First-principles data

Pb2SnZr3O9 in P4/mmm by SevenNet-l3i5 (machine-learned potential) (remark: without LO-TO splitting) -> ω_max(Γ) 724 cm^-1
ZnGe2SiO5 in P3m1 by rVV10 (remark: without LO-TO splitting) -> ω_max(Γ) 685 cm^-1
RuCo2NiSi8 in Cm by MACE-MPA-0 (machine-learned potential) (remark: without LO-TO splitting) -> ω_max(Γ) 360 cm^-1
GeSnO4 in P-4m2 by DFT-PBEsol (remark: without LO-TO splitting) -> ω_max(Γ) 767 cm^-1
CSi3O8 in P3m1 by MACE-MPA-0 (machine-learned potential) (remark: without LO-TO splitting) -> ω_max(Γ) 1331 cm^-1
MgGeZn2O4 in Cm by MACE-MPA-0 (machine-learned potential) (remark: without LO-TO splitting) -> ω_max(Γ) 599 cm^-1
PbBi2SnO6 in R3 by MACE-MPA-0+D3(BJ) (machine-learned potential) (remark: without LO-TO splitting) -> ω_max(Γ) 519 cm^-1
WO3 in Pm-3m, -4.5% strain along the [001] axis, no transverse cell relaxation by SevenNet-l3i5 (machine-learned potential) (remark: without LO-TO splitting) -> ω_max(Γ) 818 cm^-1
In3PAs2 in I-4m2 by MACE-MPA-0 (machine-learned potential) (remark: without LO-TO splitting) -> ω_max(Γ) 293 cm^-1
InGaSb2 in P3m1, ε_[11-20] = +2%, uniaxial by DFT-PBEsol (remark: without LO-TO splitting) -> ω_max(Γ) 203 cm^-1
Ru11Rh in Amm2 by GFN1-xTB (tight binding) (remark: without LO-TO splitting) -> ω_max(Γ) 215 cm^-1
C15 SrAl2 by PET-MAD-S 1.6 (machine-learned potential) (remark: without LO-TO splitting) -> ω_max(Γ) 266 cm^-1
Al3NPAs in P3m1, +1% biaxial strain parallel to (0001) by DFT-r2SCAN (remark: without LO-TO splitting) -> ω_max(Γ) 694 cm^-1
HfN in P63/mmc, ε_[0001] = -0.8%, uniaxial by DFT-PBE (remark: without LO-TO splitting) -> ω_max(Γ) 658 cm^-1
BiSbSeTe2 in R3m, at a pressure of 3 GPa by PBE+D3(BJ) (remark: without LO-TO splitting) -> ω_max(Γ) 178 cm^-1
Mg3Sb2 in P-3m1, -3% biaxial strain parallel to (10-10) by SevenNet-0+D3(BJ) (machine-learned potential) (remark: without LO-TO splitting) -> ω_max(Γ) 232 cm^-1
TaRuCoAl in P4mm by PET-OMat-S (machine-learned potential) (remark: without LO-TO splitting) -> ω_max(Γ) 358 cm^-1
PbZnSeTe in R3m by vdW-DF (remark: without LO-TO splitting) -> ω_max(Γ) 157 cm^-1
SiGeO4 in Cmmm, -1.5% uniaxial strain along [001] by DFT-PBE (remark: without LO-TO splitting) -> ω_max(Γ) 850 cm^-1
LiSbS2 in R-3m by DFT-PBEsol (remark: without LO-TO splitting) -> ω_max(Γ) 285 cm^-1
Cd5OSe4 in I4/mmm by MACE-MPA-0 (machine-learned potential) (remark: without LO-TO splitting) -> ω_max(Γ) 469 cm^-1
PdNiGeSi in Pm by PET-OMat-S (machine-learned potential) (remark: without LO-TO splitting) -> ω_max(Γ) 364 cm^-1
CoNiSi in F-43m by PET-OMat-S (machine-learned potential) (remark: without LO-TO splitting) -> ω_max(Γ) 324 cm^-1
Nb2Ta2CN3 in Cmmm by PET-MAD-S 1.6 (machine-learned potential) (remark: without LO-TO splitting) -> ω_max(Γ) 757 cm^-1